DFT results

According to r2SCAN meta-GGA, tetragonal CoNi5 (space group P4/mmm, #123) (+1.6% uniaxial strain along [110], other dimensions held) has a magnetic moment per atom of 0.93 μB per atom.
According to SevenNet-l3i5 (machine-learned potential), rhombohedral CSi9 (space group R3m, #160) has a mean atomic volume of 18.5 Å3/atom.
At the SevenNet-0 (machine-learned potential) level, monoclinic MnNi2Pd (space group C2/m, #12) shows a maximum zone-centre phonon frequency ω_max of the modelled cell of 238.7 1/cm.
At the HSE06 hybrid DFT level, orthorhombic BiCsNa2 (space group Pmmn, #59) (-0.5% uniaxial strain along [010]) shows a theoretical min. direct gap of 0.427 eV.
According to r2SCAN meta-GGA, cubic AsNiSc (space group F-43m, #216) has a ΔHf of -1.10 eV/atom.
At the GGA-PBEsol level, trigonal Cl6Mn2Sr (space group P-31m, #162) (remark: without LO-TO splitting) shows a maximum zone-center phonon frequency (no LO-TO splitting) of 254 1/cm.
According to r2SCAN meta-GGA, trigonal As3Ga2In2Sb (space group P3m1, #156) has a volumetric mass density of 5.470 g cm⁻³, a ⟨dNN⟩ of 2.534 Å, a lattice parameter a of 4.236 Å, a unit-cell parameter c of 13.98 Å and a mean distance between the antimony site and the 4 closest atoms of 2.673 Å.
At the GGA-PBEsol level, tetragonal LaPtScSi2 (space group I-4m2, #119) shows a mean atomic volume of 19.2 Å3/atom.
According to PET-OMAD-S (machine-learned potential), Mo2SnPbO8 (space group P21) has an incompressibility of 18 GPa.
According to PET-OMAD-S (machine-learned potential), trigonal Cu2LaP2Sr (space group P-3m1, #164) has an elastic constant C44 of 51.69 GPa, an isotropic Poisson ratio (VRH) of 0.242, an aggregate compressional wave velocity VP of 5.002 km/s, a S-wave velocity of the polycrystalline material of 2.918 km/s and an elastic Debye temperature θD of 356.7 K.
At the GGA-PBEsol level, orthorhombic Pb4S4SeSr (space group Imm2, #44) (remark: doubtful) shows an average high-frequency dielectric constant of 13.93 and a direction-averaged n(0) of 3.732.
According to r2SCAN meta-GGA, NbRu2RhAl2 (space group P4mm) has a theoretical band gap of 0.00 eV.
According to rev-vdW-DF2, Nb4SiCN2 (space group Pmm2) (remark: doubtful: it includes the strain energy of another functional's geometry) has a ΔHf of -0.55 eV/atom.
At the HSE06 hybrid DFT level, CsLiHgS2 (space group I-4m2) (on the lattice of CsLiHgSe2) shows a theoretical band gap of 2.03 eV.
At the PBEsol+DMFT level, Ca2PdO4 (space group Cmmm) shows a largest long-lived d-shell local moment in the paramagnetic state of 0.000 Bohr magnetons and an instantaneous d-shell moment (maximum over sites) of 1.107 Bohr magnetons.
According to GGA-PBEsol, orthorhombic Ag3PS4 (silver thiophosphate) (space group Pmn21, #31) (+1% biaxial strain in the (001) plane) has a lowest optical-branch frequency at the BZ center (negative for an imaginary mode) of 25.37 1/cm.